| Formula | Symmetry | Theory | Remark | E_form [eV atom⁻¹] |
|---|---|---|---|---|
| HfZrTi2As2 | Cmcm, #63 | PBEsol | - | -1.02 |
| Ba2CaRuFe2O9 | P-3m1, #164 | OFR2 | doubtful: it includes the strain energy of another functional's geometry | -2.02 |
| Rb4OBr2 | I4/mmm | LDA | doubtful: it includes the strain energy of another functional's geometry | -1.63 |
| MgYAl4 | P-3m1 | r²SCAN+rVV10+SOC | doubtful: it includes the strain energy of another functional's geometry | -0.30 |